First-principles data

r2SCAN+U gives MgCoF4 (space group I41md) a specific heat at constant volume at 298 K of 0.779 kJ/(kg K).

r2SCAN+U gives tetragonal spinel cobalt manganite a specific heat at constant volume at 298 K of 0.572 kJ/(kg K).

DFT-r2SCAN gives cubic As3 Ca3 Y1 (space group P2₁3) a specific heat at constant volume at 298 K of 0.383 kJ/(kg K).

r2SCAN+U gives monoclinic Ba3 O9 V1 Zr2 (space group C2/m) a specific heat at constant volume at 298 K of 0.391 kJ/(kg K).